1. MnCoPd6 (space group P4/mmm, no. 123): r²SCAN magnetization 0.82 T, spin polarisation P(EF) -53 %